Crystal  Case  Method  Remark  Energy cost of desorbing the gaseous product from the surface [eV]
α-cristobalite SiO2(101) with 4.9 single silanols per nm²  reaction O-SiMe2(NMe2)* + MeOH → O-SiMe2(OMe)* + HNMe2 (co-reactant's ligand exchange; following O-H* + SiMe2(NMe2)2 → O-SiMe2(NMe2)* + HNMe2; the grafted Si is bonded to one O of the surface), 1.63 nm² cell  ωB97M-V//r²SCAN+rVV10 with a CCSD(T) cluster correction  not checked against measurements; includes a rearrangement after desorption; the by-product is still bonded  -0.60